According to DFT-PBEsol, Sc diffusing along the (11-21)[1-100] STGB of hcp Ru (remark: the same calculation in r2SCAN missed its lab check) has a segregation energy from the energetically most favorable site in bulk ruthenium (negative if exothermic) of -0.61 eV.